| compound | symmetry | case | method | remark | result |
|---|---|---|---|---|---|
| gaseous ZrCp(OH)3 | - | name: (cyclopentadienyl)trihydroxozirconium | binary-encounter-Bethe (BEB) theory on Hartree-Fock orbitals with an ωB97M-V threshold | not checked against measurements; Hartree-Fock's electronic state may differ from DFT's | electron-impact total ionization cross section (TICS) at 70 eV 19.3 Å²; electron-impact total ionization cross section (TICS) at 100 eV 19.3 Å²; electron-impact total ionization cross section (TICS) at 200 eV 15.9 Å²; electron-impact total ionization cross section (TICS) at 500 eV 9.60 Å²; electron-impact total ionization cross section (TICS) at 1000 eV 5.89 Å² |
| an extra Bi atom in organosilicate glass (SiCOH) with CH2 as a quarter of its bridges | - | charge 0, mean over cells | PBEsol on r2SCAN geometries | not checked against measurements; the glass is a bond-switching model; charge or spin leaves the guest in some cells; a saddle is unconfirmed | migration barrier over 10 Å from the lowest-energy site 1.47 eV |
| amorphous InGaZnO_x (In/Ga/Zn molar ratio 1/3/2) | - | O atom (bonded to 1 In, 1 Ga and 2 Zn; 3.57 Å from the defect) at interstitial H (charge -1; as a hydroxyl; nearest metals Zn at 2.4 Å, In at 2.7 Å, In at 2.8 Å, Ga at 2.8 Å and Ga at 3.0 Å) | r2SCAN meta-GGA | such values missed their lab check; a learned potential made the glass; it may ionize in a larger cell; metals trap two of the electrons, and in HSE06 such forms are almost never as stable as charge +1; the sign means little, as η is near 1 | ¹⁷O QCC (C_Q) -2.29 MHz; electric field gradient asymmetry parameter 0.97 |
| Hf0.5Zr0.5O2:Sb (Pca2₁, 6.25% cation-site substitution, 1.56% of O sites vacant for charge balance) | - | 0 GPa, Hf15Zr15Sb2O63 quasirandom supercell, single configuration | r2SCAN+rVV10 | not checked against measurements | a-axis length 5.279 angstrom; b lattice parameter 5.047 angstrom; c-axis lattice constant 5.079 angstrom |
| SiI2OCH(CH2N(CH3)2)(CH3) adsorbed on Si-terminated NiSi2(111) | - | - | rev-vdW-DF2 | - | net QTAIM charge on the adsorbate -0.21 e; ΔΦ upon adsorption (1 adsorbate per 1.54 nm²) -0.60 eV; highest unscaled harmonic adsorbate frequency ω_max 3089 cm⁻¹ |
| clean TiN(100) surface | - | ordered monolayer of the carboxylic acid C5H10O2 (R-COOH → RCOO* + ½ H2, R = butyl), 4.48 molecules/nm², 2 per cell | optB88-vdW on rev-vdW-DF2 geometries | not checked against measurements; noisy by about 0.05 eV | WF of the uncoated surface 3.18 eV |
| reaction Ru(Cp)* → Ru(cyclo[CCHCHCHCH])* + H* on Ru(10-11) | - | - | rev-vdW-DF2 | this method missed its lab check | activation energy (E_a) relative to the adsorbed reactant state 0.92 eV |
| wurtzite BeO | P63mc | copper in an interstitial position | r2SCAN with HSE06 band edges | a lower state may be missing; the carriers may be the host's own | zero-phonon line for hole capture in charge state -1 7.36 eV; Franck-Condon shift d_FC for capture of a hole by a center of charge -1 1.84 eV; average phonon energy ⟨ħω⟩ for hole trapping at a defect of charge -1 87 meV; lower bound on the Huang–Rhys factor S for hole capture in charge state -1 21.2; ΔE_b (classical, nonradiative hole capture, q = -1) 4.14 eV; luminescence band width at 300 K for capture of a hole by the defect with charge -1 0.98 eV |
| gaseous CrBr4 | - | name: chromium tetrabromide | ωB97M-V//ωB97X-D3(BJ) | not checked against measurements; unsure, as CCSD(T) disagrees; the double hybrid and the other functionals disagree; spin-contaminated | VIE 10.19 eV |
| beta-Si3N4 | P63/m | substitutional phosphorus impurity at the silicon site, spin magnetic moments of 0 and 1 μB in charge states +1 and 0, respectively | HSE06 hybrid DFT | one charge is never the lowest (negative U) | mass-weighted atomic displacement between the relaxed +1 and 0 charge states 2.01 amu^½ Å; maximum ionic displacement between the +1 and 0 charge states 0.24 angstrom |
| gas-phase reaction Sc(NMe2)3 → ScH(NMe2)2 + MeN=CH2 | - | - | transition-state theory on ωB97M-V//PBE0-D3(BJ) | not checked against measurements; the saddle lies below the separated products | decadic logarithm of k∞ in s⁻¹ at a temperature of 200 °C -1.7; decadic logarithm of k∞ in s⁻¹ at a temperature of 300 °C 2.0; decadic logarithm of k∞ in s⁻¹ at a temperature of 400 °C 4.5 |
| cluster of 2 Ag atoms on graphene | - | lowest-energy geometry found, no chemical reaction with the support | DFT (PBEsol) | the same calculation in r2SCAN+rVV10 missed its lab check | E_b/n relative to isolated adatoms (positive = attractive) 1.05 eV; single-atom removal energy, referenced to an isolated adatom on the surface 2.11 eV; E/atom above the bulk metal 1.93 eV; per-atom atomization energy of the supported cluster, to free atoms and the bare surface 1.16 eV |
| hexagonal GaN | - | defect pair of a substitutional scandium impurity at the gallium site and a vacant nitrogen site, spin magnetic moments of 1 and 2 μB in charge states 0 and -1, respectively | HSE06 hybrid DFT | the spin is unsure; such values missed their lab check | Franck–Condon relaxation energy in charge state 0 after a vertical transition from charge state -1 0.62 eV; Huang–Rhys factor in charge state 0, starting from the geometry of charge state -1 18; accepting-mode phonon energy ħΩ for charge state 0, along the 0/-1 configuration coordinate 29 meV; Franck–Condon relaxation energy in charge state -1 after a vertical transition from charge state 0 0.61 eV; Huang–Rhys factor in charge state -1, starting from the geometry of charge state 0 17; accepting-mode phonon energy ħΩ for charge state -1, along the 0/-1 configuration coordinate 30 meV |
| gas-phase reaction AuMe(PF3) → AuMe + PF3 | - | - | r2SCAN-D4//PBE0-D3(BJ) | this method missed its lab check | bond dissociation enthalpy (BDE) at 298 K 155.0 kJ/mol |
| gas-phase reaction B(OSiMe3)3 → B(OSiMe3)2 + OSiMe3 | - | - | r2SCAN-D4//PBE0-D3(BJ) | not checked against measurements | bond dissociation enthalpy (BDE) at 298 K 592.7 kJ/mol |
| the gas-phase reaction Al(Me-amd)Cl2 → Al(CH3)Cl2 + CH3NCNCH3 | - | Me-amd: N,N'-dimethylacetamidinate | transition-state theory on ωB97M(2)//PBE0-D3(BJ) with Lindemann falloff | the same calculation in ωB97M-V missed its lab check on main-group rates; the saddle lies below the separated products; a bond opens before this saddle, over an unknown barrier | log k upper limit (base 10, k in s⁻¹) at 300 °C and 100 Pa N2 -10.1 |
| α-phase Al2O3(0001) surface after hydroxylation, with an areal density of bridging OH of 15.3 nm⁻² | - | reaction O-SiMe3* + Al2Me6 → O-Al2Me5* + SiMe4 (inhibitor's displacement; following O-H* + SiMe3(NMe2) → O-SiMe3* + HNMe2; the grafted Si is bonded to one O of the surface), 1.37 nm² simulation cell | RPBE//r2SCAN+rVV10 | not checked against measurements | adsorption energy before reaction (negative if bound) 0.41 eV; overall reaction energy at the best site found, separated reactants to separated products -0.93 eV |
| amorphous indium gallium oxide with an atomic In:Ga ratio of 3:1 | - | O atom (bonded to 2 In and 1 Ga; 3.41 Å from the defect) at an O vacancy (charge 0; the missing O was bonded to 2 In and 1 Ga; nearest metals Ga at 1.6 Å, In at 2.0 Å, In at 2.6 Å, In at 2.9 Å and In at 3.7 Å) | LAK on r2SCAN geometries | such values missed their lab check; a learned potential made the glass | ¹⁷O QCC (C_Q) 5.56 MHz |
| Ne + Pd system (two neutral atoms in free space) | - | lowest-lying state found, rV(r)/(Z_1Z_2) in atomic units | scalar-relativistic r2SCAN | not checked against measurements | interatomic screening function at 0.2 Å separation 0.259; interatomic screening function at 0.25 Å separation 0.199; interatomic screening function at 0.3 Å separation 0.156; interatomic screening function at 0.35 Å separation 0.125; interatomic screening function at 0.4 Å separation 0.103; interatomic screening function at 0.45 Å separation 0.0844 |
| gaseous InC9F6H16NO2 in the saturated vapor over solid In2(C7H10F6NO2)2(Me)4 (C7H10F6NO2 has SMILES COCCNCC([O-])(C(F)(F)F)C(F)(F)F) | - | molecular crystal, space group P21/c, 2 formula units per primitive cell | rev-vdW-DF2 | this method missed its lab check on differences between like compounds; melting and decomposition are ignored; this method overstates metal-organics' vapor pressures, on average over tenfold; this functional's sublimation energies depend on the pseudopotentials | equilibrium mole fraction at the temperature corresponding to a vapor pressure of 1 mmHg 1 |
| V_O-2H complex in a-InGaZnO with In:Ga:Zn = 10:1:1 | - | site mean, E_F set to the CBM, μ values = ½E(O2) and ½E(H2) | HSE06 (relaxed in HSE06) | a learned potential made the glass; not checked against measurements | formation energy of the defect in the +2 charge state 1.74 eV; formation energy of the defect in the 0 charge state 3.75 eV |
| (101) surface of α-cristobalite SiO2 with 4.9 Q³ silanols/nm² | - | band of the antisymmetric C-H stretch of CH2 bonded to two C (one mode per cell) at the reacting site after the step O-H* + Ru(EtCp)(dmpd) → O-Ru(EtCp)* + Hdmpd (dmpd = 2,4-dimethylpentadienyl), slab model with a cell area of 1.6 nm² | DFT (PBEsol) | not checked against measurements; the product may have lower forms | IR intensity per cell from the dynamic dipole normal to the surface 0.1 km/mol |
| Ta-substituted 2H-WSe2 (P63/mmc, 4.17% of W replaced, N_Ta = 6.7×10²⁰ cm⁻³) | - | layered bulk, periodic dopants (q = 0), undoped r2SCAN+rVV10 cell, w/o SOC | TASK on r2SCAN+rVV10 geometries | the same calculation in HSE06 missed its lab check | optical effective mass of the undoped host at the same hole concentration in the rigid-band approximation 0.816 mₑ; ħω_p (unscreened, undoped host in the RBA, equal hole density) 1.07 eV |
| amorphous InGaZnO_x (In/Ga/Zn molar ratio 3/2/1) | - | O atom (neighbours Ga at 1.80 Å (which has 3 O), Ga at 1.88 Å (5 O), Zn at 2.05 Å (4 O); 1.83 Å from the defect) at an O vacancy (charge +1; the missing O was bonded to 1 In, 1 Ga and 1 Zn; nearest metals Zn at 2.1 Å, In at 2.4 Å, Ga at 2.4 Å, Ga at 2.6 Å and Zn at 3.2 Å) | LAK on r2SCAN geometries | a learned potential made the glass; this form is never the stable one in HSE06 | s-orbital spin population in the atom's PAW sphere 0.005 electrons; p spin population ρ_p inside the atom's PAW sphere 0.068 electrons |